DFT results

When cubic BSb in F-43m, #216 is calculated with HSE06+D3, the calculated minimum vertical gap between the valence and conduction bands is 3.75 eV.

We ran HSE06 on chalcopyrite GaCuS2 and found that its calculated minimum vertical gap between the valence and conduction bands is 2.15 eV. When GaCuS2 (I-42d) is measured, the band gap is 2.38 eV (chalcopyrite, 298 K).

We ran HSE06 on rutile NiF2 in P42/mnm and found that its calculated minimum vertical gap between the valence and conduction bands is 5.97 eV. Experiment gives NiF2 (P42/mnm) a band gap of 9.0 eV.

We ran MS2 on orthorhombic PbAlO4B in Pnma, #62 and found that its calculated minimum vertical gap between the valence and conduction bands is 3.04 eV.